Formula	Symmetry	Functional	Result
LiSr2(CN2)I3	Fd-3m	r2SCAN meta-GGA	average on-site force constant of Li 19 N/m; average on-site force constant of Sr 70 N/m; average on-site force constant of C 856 N/m; average on-site force constant of N 473 N/m; average on-site force constant of I 41 N/m
half-Heusler ZrNiBi	-	r2SCAN meta-GGA	average on-site force constant of Zr 112 N/m; average on-site force constant of Ni 83 N/m; average on-site force constant of Bi 143 N/m
Ca6VN5	P63/mcm, #193	r2SCAN meta-GGA	average on-site force constant of Ca 118 N/m; average on-site force constant of V 491 N/m; average on-site force constant of N 162 N/m
Ba4FeTi2O10	Cmce, #64	r2SCAN+U	average on-site force constant of Ba 100 N/m; average on-site force constant of Fe 473 N/m; average on-site force constant of Ti 383 N/m; average on-site force constant of O 169 N/m
B2 FeRh	-	r2SCAN meta-GGA	average on-site force constant of Fe 149 N/m; average on-site force constant of Rh 161 N/m
Hf3N4	C2/m, #12	r2SCAN meta-GGA	average on-site force constant of Hf 309 N/m; average on-site force constant of N 238 N/m
Ag2AlTe3	Cc, #9	r2SCAN+rVV10	average on-site force constant of Ag 65 N/m; average on-site force constant of Al 123 N/m; average on-site force constant of Te 110 N/m
TiAl2	Cmmm, #65	r2SCAN meta-GGA	average on-site force constant of Ti 165 N/m; average on-site force constant of Al 131 N/m
β-TeI	C2/m	r2SCAN+rVV10	average on-site force constant of Te 87 N/m; average on-site force constant of I 46 N/m
Ca2Ru2O7	Ima2	r2SCAN meta-GGA	average on-site force constant of Ca 103 N/m; average on-site force constant of Ru 509 N/m; average on-site force constant of O 198 N/m
Sr2CrO4Cl	Pbcm, #57	r2SCAN+U	average on-site force constant of Sr 107 N/m; average on-site force constant of Cr 743 N/m; average on-site force constant of Cl 46 N/m; average on-site force constant of O 225 N/m
NaBa3SbO6	R-3c	r2SCAN meta-GGA	average on-site force constant of Na 64 N/m; average on-site force constant of Ba 109 N/m; average on-site force constant of Sb 537 N/m; average on-site force constant of O 143 N/m
CsGdHgSe3	Cmcm	r2SCAN+rVV10	average on-site force constant of Cs 26 N/m; average on-site force constant of Gd 101 N/m; average on-site force constant of Hg 85 N/m; average on-site force constant of Se 89 N/m
AgNi2VS4	P-42m	r2SCAN meta-GGA	average on-site force constant of Ag 59 N/m; average on-site force constant of Ni 126 N/m; average on-site force constant of V 319 N/m; average on-site force constant of S 160 N/m
Sr2Bi2Te5	P-3m1, #164	r2SCAN+rVV10	average on-site force constant of Sr 69 N/m; average on-site force constant of Bi 69 N/m; average on-site force constant of Te 67 N/m
KLiTiF6	P312, #149	r2SCAN meta-GGA	average on-site force constant of K 41 N/m; average on-site force constant of Li 52 N/m; average on-site force constant of Ti 521 N/m; average on-site force constant of F 128 N/m